Computed values

Compound  Theory  Remark  Result
ZnAs(010) (Pbca)/SrTiO3(110) (Pm-3m)  r²SCAN+rVV10  -  work of separation per unit area 0.450 J m-2; shortest nearest-neighbour distance across the interface 1.82 angstrom; dipole-induced potential shift at the interface 0.0369 eV
Fm-3m MgS(100) on Fm-3m KBr(100)  r²SCAN+rVV10  -  work of separation per unit area 0.247 J m-2; shortest nearest-neighbour distance across the interface 2.77 angstrom; dipole-induced potential shift at the interface 0.634 eV
BeO(0001)A (P63mc)/Te2O5(001) (P21) stack  r²SCAN+rVV10 with HSE06 band edges  -  VBM of BeO relative to Te2O5 -1.80 eV; CBM of BeO relative to Te2O5 4.46 eV
LuPd(111) (Pm-3m)/MgPSe3(0001) (R-3)  r²SCAN+rVV10  this method failed a lab check: work of separation  work of separation per unit area 2.29 J m-2
amorphous TaYO4 on 4H-SiC  r²SCAN with hybrid band edges  a learned potential made the glass; this method failed a lab check: barrier for electrons  conduction-edge offset (TaYO4 relative to 4H-SiC) 0.308 eV
NiS(02-21) (R3m)/InSb(110) (F-43m)  r²SCAN+rVV10  -  shortest nearest-neighbour distance across the interface 2.52 angstrom; dipole-induced potential shift at the interface 0.967 eV
CoSi(110) (P213)/Cu(111) (Fm-3m), fit 2  r²SCAN+rVV10  -  work of separation per unit area 3.07 J m-2; shortest nearest-neighbour distance across the interface 2.21 angstrom; contact potential difference 0.173 eV
Fm-3m LiH(100) on I-42m Cu2CdSnTe4(001)  r²SCAN+rVV10 with HSE06 band edges  -  VBM of LiH relative to Cu2CdSnTe4 -1.40 eV; CBM of LiH relative to Cu2CdSnTe4 2.05 eV